DFT results

formula & symmetry & system & method & result \\
\hline
PtCu3 intermetallic & C2/m & biaxially strained by -2.25% in the (100) plane & MS2 & average DOS within approximately ±0.2 eV of the Fermi level 0.386 states/eV per atom; average band velocity magnitude at EF 6.432 10⁵ m/s \\
ordered Hf0.5Ti0.5MoC2 & C2/m & under uniaxial strain of -2% in the [010] direction & PBE+rVV10L & average DOS within approximately ±0.2 eV of the Fermi level 0.290 states/eV per atom \\
NiAs-type MoN & P63/mmc & - & DFT-LDA & average DOS within approximately ±0.2 eV of the Fermi level 0.458 states/eV per atom \\
auricupride (AuCu3) & - & +3% strain along the [001] axis, no transverse cell relaxation & DFT (PBEsol) & average DOS within approximately ±0.2 eV of the Fermi level 0.304 states/eV per atom; average band velocity magnitude at EF 8.307 10⁵ m/s; strain energy per atom 6.306 meV atom⁻¹; tension-positive uniaxial stress 5.804 GPa \\
Co2PdNi intermetallic & R-3m & -3% equibiaxial strain in (0001), other strain components zero & DFT (PBEsol) & average DOS within approximately ±0.2 eV of the Fermi level 1.104 states/eV per atom; spin polarization near the Fermi level -60.45 %; largest local magnetic moment (spin contribution) 1.701 μB; strain energy per atom 40.27 meV atom⁻¹; mean in-plane stress σ∥ (positive = tensile) -20.30 GPa \\
Zr2Ir intermetallic & I4/mcm & biaxially strained by -0.5% in the (001) plane & WC & average DOS within approximately ±0.2 eV of the Fermi level 1.074 states/eV per atom \\
Heusler MnNi2Ge & - & 7.5 GPa & SCAN & average DOS within approximately ±0.2 eV of the Fermi level 0.516 states/eV per atom; average band velocity magnitude at EF 5.188 10⁵ m/s; spin polarization near the Fermi level -18.40 %; largest local magnetic moment (spin contribution) 3.725 μB \\
ZrCrN2 (zirconium chromium nitride) & P4/mmm & - & DFT (r2SCAN) & average DOS within approximately ±0.2 eV of the Fermi level 0.319 states/eV per atom; average band velocity magnitude at EF 6.089 10⁵ m/s; spin polarization near the Fermi level 36.21 %; largest local magnetic moment (spin contribution) 3.038 μB \\